DFT results

r2SCAN+D3(BJ) gives Li4Ge4As3P in R3m, #160 (remark: doubtful: it includes the strain energy of another functional's geometry) an energy of mixing from LiGeP and LiGeAs in the R3m structure of 2.640 meV/atom.